First-principles data

Mn₃Fe₂GeSi₂ (space group Cmcm, no. 63), H interstitial defect / r²SCAN / binding energy of one added H atom -0.05 eV / volume that one added H atom takes up 0.2 Å³ / change of the cell's net moment with one H atom added -0.38 μB / net moment lost on adding one H atom 0.38 μB
Li₂MgO₂ (space group P6₃/mmc, no. 194) / r2SCAN+rVV10 / magnetic moment 0.00 μB per atom
Sr₂YS₃ (space group P3̄m1, no. 164) / r2SCAN+rVV10 / magnetic moment 0.00 μB per atom
Ag2HgGeTeSe3 (space group Cm) / r2SCAN+rVV10 / bulk modulus 38 GPa